Calculated properties

At the HSE06-D3(BJ)//r2SCAN+rVV10 level, the reaction Ru(tmm)(CO)3 → Ru(tmm)(CO)2* + CO (Ru(tmm)(CO)3 = tricarbonyl(trimethylenemethane)ruthenium) at a full inhibitor layer of ethanol (bound by EtOH + OH* → C2H5O* + H2O; 5.4 per nm²) on a-Al$_{2}$O$_{3}$ (7.2 OH/nm²) (1.11 nm² cell) (remark: not checked against measurements; from a constrained structure, not a true saddle; one patch of a glass that a learned potential made; the slab has a lower form) shows a saddle-point energy relative to the isolated reactants of 4.24 eV, an activation barrier relative to the adsorbed state of 4.79 eV and a change in transition-state energy on inhibition, inhibited minus uninhibited, most favourable site on each surface of 3.49 eV.

At the ωB97M-V//ωB97X-D3(BJ) level, the gas-phase dissociative electron attachment e⁻ + GaMeBr2 → GaMeBr⁻ + Br (remark: not checked against measurements) shows a thermochemical threshold at 0 K of 1.69 eV.